[GGA-PBEsol] tetragonal BaGa2Sb in P4mm: calculated band gap = 0.00 eV
[optB86b-vdW] triclinic HgGaAlTe2SSe in P1: calculated band gap = 0.79 eV